First-principles data

With DFT (r2SCAN), we obtain for Sr₂PtAu₂ intermetallic (C2/m, no. 12) a DOS at E_F with SOC of 0.32 per eV per atom.
With hybrid DFT (HSE06), we obtain for the rubidium lithium neptunium sulfide Rb₃LiNp₂S₆ (C2/m, no. 12) a computed smallest direct band-gap energy E_g,dir of 2.53 eV.
Calculations on Heusler Ni₂ScSn with DFT (r2SCAN) yield a computed energy band gap of 0.0 eV.
Calculations on the rubidium sodium silver antimonide RbNa₃Ag₂Sb₂ (Pm, no. 6) with r2SCAN+rVV10 yield a rubidium 4p occupation number per atom of 6.0, a centroid of the occupied Rb 4p PDOS (E_VBM = 0) of -11.52 eV, a silver 4d occupation number per atom of 9.9, a centroid of the occupied Ag 4d PDOS (E_VBM = 0) of -4.17 eV, an antimony 5s occupation number per atom of 1.7 and a centroid of the occupied Sb 5s PDOS (E_VBM = 0) of -8.36 eV.